## intermetallic Mn3NiAl4 (C2/m, no. 12)
PBEsol+DMFT results
calculated band gap Eg: 0.0 eV

## AlGeNO2 (Imma)
DFT (r2SCAN) results
ρ_calc: 5.203 g/cm³
⟨dNN⟩: 1.881 angstrom
cell parameter a: 5.271 angstrom
b: 7.278 angstrom
unit cell dimension c: 4.846 angstrom
mean Al-site bond distance (CN = 5): 1.983 angstrom

## C16H12N8Se2 (P-1)
PET-MAD-S 1.6+D3(BJ) (machine-learned potential) results
V/N: 11 Å3/atom

## iridium lead telluride (IrPbTe4) (P2/m, no. 10)
rVV10 results
lowest Γ-point phonon frequency excluding acoustic modes (imaginary reported as negative): 48.00 1/cm